CoNi2Cu (P4/mmm, No. 123); PBEsol+DMFT; largest lasting magnetic moment of any d shell in the paramagnetic regime 1.076 μB; largest instantaneous d-electron local moment 1.675 μB
chalcopyrite magnesium silicon arsenide, Nb(Mg) defect, 1 in 16; PBEsol+DMFT; largest lasting magnetic moment of any d shell in the paramagnetic regime 2.362 μB; largest instantaneous d-electron local moment 2.697 μB
Fe3Ga (I4/mmm); PBEsol+DMFT; largest lasting magnetic moment of any d shell in the paramagnetic regime 2.262 μB; largest instantaneous d-electron local moment 2.567 μB
Hf2Zr3TiN6 (C2/m, No. 12), substitutional vanadium on the Hf site, 1 in 6; PBEsol+DMFT; largest lasting magnetic moment of any d shell in the paramagnetic regime 1.645 μB; largest instantaneous d-electron local moment 2.286 μB
MnGaGe (P4/nmm), Zr substituting for Mn, 25% Zr; PBEsol+DMFT; largest lasting magnetic moment of any d shell in the paramagnetic regime 3.056 μB; largest instantaneous d-electron local moment 3.330 μB
MgNi5P2 (Immm, No. 71), (0 1 0) face, 6.4 Å film; PBEsol+DMFT; largest lasting magnetic moment of any d shell in the paramagnetic regime 0.130 μB; largest instantaneous d-electron local moment 0.988 μB; effective mass enhancement 1.401
Ni2PtAg5 (Cmmm, No. 65); PBEsol+DMFT; largest lasting magnetic moment of any d shell in the paramagnetic regime 0.691 μB; largest instantaneous d-electron local moment 1.025 μB; effective mass enhancement 3.181
MnBiO4 (Cmmm, No. 65), (0 1 0) face, 6.7 Å film; PBEsol+DMFT; largest lasting magnetic moment of any d shell in the paramagnetic regime 3.005 μB; largest instantaneous d-electron local moment 3.238 μB
Sc3Rh2, (0001) film, about 11 Å thick; PBEsol+DMFT; largest lasting magnetic moment of any d shell in the paramagnetic regime 0.000 μB; largest instantaneous d-electron local moment 1.169 μB; effective mass enhancement 1.007
Hf2RhAl3 (R-3m, No. 166), Ge(Al) defect, 16.7% Ge; PBEsol+DMFT; largest lasting magnetic moment of any d shell in the paramagnetic regime 0.060 μB; largest instantaneous d-electron local moment 1.180 μB
KH2NiPO5 (Pmn21, No. 31); PBEsol+DMFT; largest lasting magnetic moment of any d shell in the paramagnetic regime 1.890 μB; largest instantaneous d-electron local moment 1.918 μB
ordered Hf0.25Zr0.25Ti0.5N (R-3m, No. 166), (11-20) face, 4.7 Å film; PBEsol+DMFT; largest lasting magnetic moment of any d shell in the paramagnetic regime 0.167 μB; largest instantaneous d-electron local moment 1.459 μB; effective mass enhancement 1.129
MoNiP (Pnma, No. 62), substitutional vanadium on the Mo site, 1 in 8; PBEsol+DMFT; largest lasting magnetic moment of any d shell in the paramagnetic regime 0.743 μB; largest instantaneous d-electron local moment 2.011 μB
Co2AuSn (Pmmm), under +1% of biaxial strain in the (100) plane ({110} on the underlying tetragonal axes); PBEsol+DMFT; largest lasting magnetic moment of any d shell in the paramagnetic regime 0.617 μB; largest instantaneous d-electron local moment 1.498 μB
Co3Si (P63/mmc), Li substituting for Si, 25% Li; PBEsol+DMFT; largest lasting magnetic moment of any d shell in the paramagnetic regime 0.653 μB; largest instantaneous d-electron local moment 1.536 μB
Ru2Ni (Cmcm, No. 63), (0 0 1) face, 4.2 Å film; PBEsol+DMFT; largest lasting magnetic moment of any d shell in the paramagnetic regime 0.234 μB; largest instantaneous d-electron local moment 1.625 μB; effective mass enhancement 1.483
CoPd2Ge8 (P-1); PBEsol+DMFT; largest lasting magnetic moment of any d shell in the paramagnetic regime 0.060 μB; largest instantaneous d-electron local moment 1.320 μB; effective mass enhancement 1.055
YTiPt (P-62m); PBEsol+DMFT; largest lasting magnetic moment of any d shell in the paramagnetic regime 0.315 μB; largest instantaneous d-electron local moment 1.668 μB; effective mass enhancement 1.227
MnS2 (manganese disulfide), sheet; PBEsol+DMFT; largest lasting magnetic moment of any d shell in the paramagnetic regime 3.163 μB; largest instantaneous d-electron local moment 3.396 μB
MgVO2 (C2/m, No. 12); PBEsol+DMFT; largest lasting magnetic moment of any d shell in the paramagnetic regime 2.880 μB; largest instantaneous d-electron local moment 2.961 μB
ZrNi4P2 (P42/mnm, No. 136), W(Zr) defect, 1 in 4; PBEsol+DMFT; largest lasting magnetic moment of any d shell in the paramagnetic regime 0.075 μB; largest instantaneous d-electron local moment 0.995 μB
ZrRh6Ge4 (P-6m2), neutral Ge vacancy (9-fold site), 33-atom cell; PBEsol+DMFT; largest lasting magnetic moment of any d shell in the paramagnetic regime 0.068 μB; largest instantaneous d-electron local moment 1.216 μB
CaRuCoAs2 (I-4m2, No. 119), (1 0 0) face, 4.0 Å film; PBEsol+DMFT; largest lasting magnetic moment of any d shell in the paramagnetic regime 0.609 μB; largest instantaneous d-electron local moment 1.498 μB; effective mass enhancement 1.731
YCo2In (Pmma), (001) surface, 14.1 Å film; PBEsol+DMFT; largest lasting magnetic moment of any d shell in the paramagnetic regime 0.625 μB; largest instantaneous d-electron local moment 1.547 μB; effective mass enhancement 1.873